DFT results

yttrium scandium tantalum oxide YScTa2O8 in C2, +1% biaxial strain in the (001) plane; PBE; volume 12.0 A^3/atom
Sn4Ge3Si5 in Cm, -1% biaxial strain in the (010) plane; PET-OMAD-S (machine-learned potential); volume 27.0 A^3/atom